Computed values

amorphous In-Ga-Zn oxide (In:Ga:Zn = 1:1:4), In atom (bonded to 5 O at 2.07 to 2.28 Å), defect-free, quenched sample 6 by HSE06 on r2SCAN geometries (remark: such values missed their lab check, which had only other elements; a learned potential made the glass) → C_Q (e²qQ/h) of ¹¹⁵In -292 MHz
SiHCl3* on Si-terminated C54-TiSi2(111) precovered by Cl* at 10.3 nm⁻², 1.36 nm² cell by rev-vdW-DF2 (remark: this method missed its lab check on clean surfaces; the surface itself rearranges; the layer rearranges into a lower form than its reference; the layer has a lower arrangement that the search missed; may include a further rebuilding of the surface) → E_ad (negative = bound) -0.40 eV
lone Ru adatom on stepped Ag(111) at the B step (triangular microfacet) by transition-state theory on RPBE with r2SCAN+rVV10's prefactor (remark: the same calculation in r2SCAN+rVV10 missed its lab check on barriers; the adatom is metastable, as it's lower once it enters or rearranges the surface; only a scale, as the barrier is under 3 kT) → Γ_hop per path on the terrace at 25 °C 7.9e+11 s⁻¹, Γ_hop per path on the terrace at 100 °C 9.2e+11 s⁻¹, Γ_hop per path on the terrace at 250 °C 1.1e+12 s⁻¹, Γ_hop per path on the terrace at 400 °C 1.2e+12 s⁻¹
amorphous ZnSnO3, reaction Zn-O + NH3 → Zn-NH2 + H-O of one molecule with one Zn-O bond, at one 2.1 Å bond picked as typical, with the attacked Zn bonded to 6 O, and the leaving O to 3 Zn and 1 Sn at angles of 89°, 107° and 148° to the bond by r2SCAN on r2SCAN+rVV10 geometries (remark: not checked against measurements; a learned potential made the glass; other bonds change too; the search is unsure in glasses with a metal; the energy may include a settling of the glass) → pre-reactive complex energy relative to the separated reactants (free molecule and empty glass) 1.41 eV
[Zn(C2H2N3)(C2H3N3)(H2O)4]⁺(aq), octahedral, singlet, ligand bound by 2 ring N, protonated at ring N; ligand, in any protonation state: 1,2,4-triazole by B3LYP-D4/C-PCM with 12 explicit outer waters → average distance between Zn and the coordinating ring N of the ligand 2.128 Å, mean Zn–O(water) bond distance 2.177 Å, n_HB donated to outer-shell waters 8, total number of HBs accepted from the outer solvating waters 5
reaction Pt(Cp)* + H* → Pt* + CpH* on Pt(111) by harmonic transition-state theory on RPBE//rev-vdW-DF2 (remark: the saddle is only one stage's, and another may be higher; DFT didn't follow the whole path) → log10 of the forward rate constant in s⁻¹ at 200 °C, per site at unit coverages 0.0, log10 of the forward rate constant in s⁻¹ at 300 °C, per site at unit coverages 2.3, log10 of the forward rate constant in s⁻¹ at 400 °C, per site at unit coverages 3.9, log10 of the reverse rate constant in s⁻¹ at 300 °C, per site at unit coverages 12.4
amorphous In-Ga-Zn oxide (In:Ga:Zn = 2:1:2), O atom (bonded to 3 In and 1 Zn; 3.47 Å from the defect) at an O vacancy with one H 3.2 Å away (charge -1; as H on metal; the missing O was bonded to 1 In, 1 Ga and 2 Zn; the metals nearest to the vacant site are Ga at 1.5 Å, In at 1.9 Å, Zn at 2.2 Å, In at 3.0 Å and In at 3.6 Å) by r2SCAN (remark: not checked against measurements; a learned potential made the glass; metals trap two of the electrons, and in HSE06 such forms are almost never as stable as charge +1; without the cell's charged background, about 0.2 eV higher per unit of positive charge; with the core hole its sign may differ) → O 1s binding energy shift in the initial-state approximation, relative to the O mean in the pristine film -0.20 eV, defect-induced initial-state shift in the O 1s binding energy of the same atom -0.05 eV
clean β-Si3N4(0001) surface, C atom (in CHO; bonded to H and O, and to N of the surface) of reacted HCOOH (split into OH (on Si) and CHO (on N and Si)), coverage 0.67 per nm² by PBEsol ΔSCF on r2SCAN+rVV10 geometries (remark: not checked against measurements; the surface is metastable, as it has a lower form; other products may be lower; less sure, as electrons probably drifted into a level that the hole pulls down) → C 1s XPS chemical shift with respect to C bound to H and 2 O in gas-phase HCOOH -2.17 eV
MoN (Pnma), P migration by the interstitial mechanism, at rest P takes a site of N and pushes that atom out, in the fastest direction, along [001], under 1 bar of P2, as if the solution stayed dilute and no compound formed by r2SCAN + harmonic transition-state theory (remark: not checked against measurements; the defect's cell may have distorted, which slightly raises its energy; the small cell strains the interstitial, raising its energy; the small cell strains the saddle, raising its energy; one saddle of the network is mostly a move of host atoms, with an assumed prefactor; a lower path may have been missed; reaching this path from the most stable site may cost more) → log10 P (permeability in atoms/m/s, T = 100 °C) -76.0, log10 P (permeability in atoms/m/s, T = 400 °C) -34.4, log10 P (permeability in atoms/m/s, T = 800 °C) -15.1
Ru(CO)4 adsorbed on Ru/Si-terminated CsCl-type RuSi(110) precovered with 4.1 I per nm², 0.97 nm² cell by rev-vdW-DF2 (remark: this method missed its lab check on clean surfaces; it may split as it lands) → weakening of adsorption relative to the clean surface (positive if weaker) 1.01 eV
a-GaZnO (Ga:Zn = 2:1), Zn atom (bonded to 4 O; 3.36 Å from the defect) at interstitial H (charge -1; as a hydroxyl; nearest metals Zn at 2.3 Å, Ga at 2.5 Å, Ga at 3.1 Å, Zn at 3.4 Å and Ga at 3.4 Å) by LAK on r2SCAN geometries (remark: such values missed their lab check; a learned potential made the glass; metals trap two of the electrons) → C_Q (e²qQ/h) of ⁶⁷Zn -23.9 MHz
reactant complex (RC) for the ligand-exchange reaction TiH3Cl + SiH4 → TiH4 + SiH3Cl in the gas phase, singlet by ωB97X-D3(BJ) → molar entropy at 298 K and 1 bar referenced to the isolated reactants -128.8 J/(mol K), Ti–Si distance for the extra bond between the two reactants 2.51 Å, Mayer bond order for the additional inter-reactant Ti-Si bond 0.55, Ti–H distance for the extra bond between the two reactants 2.00 Å, Mayer bond order for the additional inter-reactant Ti-H bond 0.24, H–Si distance for the extra bond between the two reactants 1.90 Å
reaction CoCp2(g) + 20 N2O(g) → Co(s) + 10 CO2(g) + 5 H2(g) + 20 N2(g) by RPBE//rev-vdW-DF2 (remark: this method missed its lab check, putting depositions too far uphill) → electronic energy of reaction -48.48 eV, Δ_rG at 200 °C, p_i = 1 bar for every gas -59.49 eV, Δ_rG at 300 °C, p_i = 1 bar for every gas -61.44 eV, Δ_rG at 400 °C, p_i = 1 bar for every gas -63.44 eV
the aqueous equilibrium [Pb(C6H4O2)(H2O)2] + C6H4O2²⁻ ⇌ [Pb(C6H4O2)2]²⁻ + 2 H2O, ligand, in any protonation state: catecholate by LC-ωPBE-D3(BJ)/SMD//B3LYP-D4 with no outer waters (remark: the same calculation in ωB97M-V/SMD missed its lab check; the method's mean absolute error on like measurements is 10.4 log units) → log₁₀ K_bind (25 °C) 14.1
β-Ga2O3 (C2/m), F on O's site next to a vacancy of Ga, on the Ga site with 4 O neighbours at a mean 1.84 Å and the O site with 3 Ga neighbours at a mean 1.91 Å, net spin 3 μB at charge +1 and 2 μB at charge 0, in a metastable form at charge +1 by r2SCAN (remark: one charge would lose its carrier to a band; from an extrapolated curve; such barriers missed their lab check, and real ones can be far lower) → electron capture barrier from Marcus theory (initial charge state +1) 2.47 eV
O-doped BP (F-43m, 6.25% of P sites substituted, 2.7×10²¹ cm⁻³), periodic array of neutral dopants, at the undoped r2SCAN lattice, site symmetry 3m, no spin-orbit coupling by HSE06 on r2SCAN geometries (remark: not checked against measurements; other states lie between the host-like edges) → theoretical energy gap change due to doping, between the band edges of host character 0.297 eV, theoretical gap between occupied and unoccupied bands of the doped supercell at the sampled k-points 0.821 eV
3C-SiC (F-43m), B on Si's site next to interstitial H, 3C polytype, charge 0, C3v symmetry, atom: the defect's H, with 1 C as neighbours by r2SCAN → highest single-atom vibrational wavenumber with all other atoms frozen 2998 1/cm, Einstein wavenumber along the intermediate principal axis (all other atoms fixed) 603 1/cm, Einstein-oscillator wavenumber ν̃_E for one atom vibrating along its axis of smallest force constant in an otherwise rigid lattice 602 1/cm
the reaction Ni(CH2CHCH2)2* → Ni(CH2CHCH2)(CH2CHCH)* + H* on Si-terminated NiSi2(111) precovered with 5.2 CH3 per nm², 1.15 nm² cell by harmonic transition-state theory on rev-vdW-DF2 (remark: this method missed its lab check on clean surfaces' barriers; may be too fast, as any rise to the separated fragments isn't counted) → base-10 logarithm of the forward reaction rate constant in s⁻¹ at 200 °C 0.0, base-10 logarithm of the forward reaction rate constant in s⁻¹ at 300 °C 2.3, base-10 logarithm of the forward reaction rate constant in s⁻¹ at 400 °C 3.8, log10 of the probability of reaction per impinging gas molecule at 300 °C, provided the layer does not block it -3.2
transition state of oxygen in-diffusion at the (10-11) surface of ruthenium, the most weakly bound atom of an adsorbed layer of 4.5 O atoms/nm² (3 per cell), with the others left on the surface, between its most stable site on the surface and that up to 2.15 Å deep by rev-vdW-DF2 → largest atomic displacement in the host lattice caused by all the cell's oxygen atoms together 0.56 Å, energy cost of the host-lattice distortion caused by all O atoms in the cell together 2.17 eV
dissociation of adsorbed cyclo[CH2CH2CH2CHCH] into adsorbed cyclo[CH2CH2CHCHCH] and adsorbed H on the Ni/Si-terminated NiSi(010) slab (axis convention b < a < c) by rev-vdW-DF2 (remark: the saddle has no imaginary mode on a rigid slab; the barrier may be too low, as DFT didn't follow the whole path) → C-H bond length in the transition state (breaking bond) 2.45 Å, net charge on the adsorbate at the saddle point (Bader partitioning) -1.73 e, ΔZPE‡ (forward) -0.15 eV
Cl/Ge(100), coverage 7.8 Cl nm⁻², adsorbed on the clean p(2×2) buckled-dimer reconstruction, reaction HCl(g) → Cl(surface) + 1/2 H2(g), 1.28 nm² cell by RPBE//r2SCAN+rVV10 (remark: r2SCAN+rVV10 missed its lab check on metals; a rebuilt layer, which a real surface needn't reach) → mean ΔE_rxn from zero up to this coverage -0.60 eV
GaInO4Zn (P2/m, monoclinic), (O_i–Al_Zn) defect complex, with its cations ordered, net spin 0 μB at charge +1 and 1 μB at charge 0, in a metastable form at charge +1 by HISS (remark: a lower electronic state was found; one charge is never the lowest (negative U); from an extrapolated curve; such values missed their lab check) → reorganisation energy λ for q = 0, starting at the q = +1 equilibrium geometry 4.16 eV, dimensionless Huang–Rhys coupling constant S for the defect relaxing in charge state 0 from its charge +1 geometry 110
Si (Fd-3m, cubic), cleavage fracture on a (111) plane decorated with As_Si substitutional defects, 7.8 As per nm² or 1 per primitive cell of the plane, neutral cell, cut between atomic planes 2.36 Å apart by r2SCAN (remark: the guests' form in the crystal is probably only metastable) → maximum local magnetic moment at a rigid opening of 0.45 Å 0.09 μB, maximum local magnetic moment at a rigid opening of 0.65 Å 0.14 μB, maximum local magnetic moment at a rigid opening of 0.9 Å 0.19 μB, maximum local magnetic moment at a rigid opening of 1.4 Å 0.24 μB, maximum local magnetic moment at a rigid opening of 2.2 Å 0.26 μB, largest magnetic moment on any atom after complete rigid separation 0.26 μB
CZr (Fm-3m, cubic), rhodium diffusion by exchange with a vacancy, on C's site, paired with a vacancy of C by RPBE on r2SCAN geometries (remark: not checked against measurements; activation energies built on it missed their lab check) → migration barrier in all three dimensions 2.43 eV, highest saddle-point energy for solute jumps, relative to the most stable solute–vacancy pair 0.83 eV
free-standing (101) slab of tetragonal (P42/nmc) HfO2 with 6 cation layers, indexed on a 3.6 × 3.6 × 5.2 Å cell, with 2 H2O taken up on each face, doped with 2 Gd for Hf and 1 O vacancy per 45 Å² cell, dopants in the outermost cation layer at the face with the lower vacuum level before doping by r2SCAN+rVV10 (remark: not checked against measurements; includes the doped film's leaving its phase; sensitive to the arrangement of H) → mean Δ bond vector, doped vs undoped, cation layer 1 from the face with the higher undoped vacuum level 0.08 Å, mean Δ bond vector, doped vs undoped, cation layer 2 from the face with the higher undoped vacuum level 0.19 Å, mean Δ bond vector, doped vs undoped, cation layer 3 from the face with the higher undoped vacuum level 0.36 Å, mean Δ bond vector, doped vs undoped, cation layer 4 from the face with the higher undoped vacuum level 0.47 Å, mean Δ bond vector, doped vs undoped, cation layer 5 from the face with the higher undoped vacuum level 0.51 Å, mean Δ bond vector, doped vs undoped, cation layer 6 from the face with the higher undoped vacuum level 0.52 Å
added chlorine atom in amorphous Ir45Ta55, mean over cells, without zero-point energy by r2SCAN (remark: not checked against measurements; the glass itself settled at a site, which makes this unsure; a most stable site has a host atom moved to another place, and a lower one may have been missed; an unconverged hop may be higher; a site's energy may be too low, if the glass itself settled; for H in metallic glasses such barriers are mostly above the measured ones; a learned potential made the glass) → energy barrier to diffusion E_diff 2.73 eV
monoclinic O2Zr (P2_1/c, monoclinic), (N_O–Ge_Zr) defect complex, charge 0, spin 1/2, on the O site with 3 Zr at a mean 2.09 Å, about C1 symmetry, nucleus: Zr with 6 O at 2.03 to 2.27 Å and 1 N at 2.28 Å, 2.28 Å from the atom with the most spin by HSE06 (remark: this charge is never the stable one; the isotropic part is numerically unsure by about 3 MHz; the isotropic part lacks core polarization) → zirconium-91 principal hyperfine coupling (smallest in magnitude) 12.6 MHz, zirconium-91 principal hyperfine coupling (intermediate in magnitude) 14.1 MHz, largest-magnitude principal value of the ⁹¹Zr hyperfine tensor 15.9 MHz
Sr:Hf0.5Zr0.5O2, tetragonal P42/nmc, 3.12% cation-site substitution with 1.56% compensating and 3.12% additional uncompensated O-site vacancies, stress-free, one quasi-random Zr16Hf15SrO61 cell by r2SCAN+rVV10 (remark: not checked against measurements; the tetragonal cell is distorted, and is tetragonal only on average) → shortest pseudocubic lattice parameter 5.091 Å, middle pseudocubic lattice parameter 5.094 Å, longest cell edge in the pseudocubic setting 5.148 Å
hydroxylated α-cristobalite SiO2(101) (4.9 OH/nm², single silanols), etch step (*O)3SnF + HF(g) → (*O)2SnF2···*OH (HF adding across the Sn-O back bond; Sn in place of the reacting Si atom), 1.63 nm² cell by HSE06-D3(BJ)//r2SCAN+rVV10 (remark: r2SCAN+rVV10 missed its lab check on barriers; the product has a lower form) → reverse barrier 0.51 eV
the reaction SiHCl3* → SiHCl2* + Cl* on Si-terminated IrSi(011) (axes b < a < c) precovered with 19.1 Ir per nm², 1.57 nm² cell by harmonic transition-state theory on optB88-vdW//rev-vdW-DF2 (remark: the same calculation in rev-vdW-DF2 missed its lab check on clean surfaces' barriers; an adsorbed state may be short-lived; the surface itself rearranges; the saddle is mainly another motion than the bond's breaking) → log10 of the reverse rate constant in s⁻¹ at 300 °C, per site at unit coverages -4.1
amorphous In-Zn oxide (In:Zn = 2:1), O atom (bonded to 4 In; 2.98 Å from the defect) at an O vacancy (charge 0; the missing O was bonded to 4 In; nearest metals In at 1.7 Å, In at 2.4 Å, In at 2.5 Å, In at 2.8 Å and Zn at 3.7 Å) by LAK on r2SCAN geometries (remark: such values missed their lab check; a learned potential made the glass; includes a lasting rearrangement of the glass) → ¹⁷O quadrupolar coupling constant C_Q 2.59 MHz
reactant complex of the gas-phase ligand exchange MoH2(EtCp)2 + Zn(C2H5)2 → MoH(C2H5)(EtCp)2 + ZnH(C2H5), singlet by ωB97X-D3(BJ) → molar entropy at 298 K and 1 bar referenced to the isolated reactants -211.4 J/(mol K), Mo–Zn distance for the extra bond between the two reactants 3.01 Å, Mayer bond order for the additional inter-reactant Mo-Zn bond 0.23, H–Zn distance for the extra bond between the two reactants 2.07 Å, Mayer bond order for the additional inter-reactant H-Zn bond 0.12, Hirshfeld charge of the first reactant fragment 0.25 e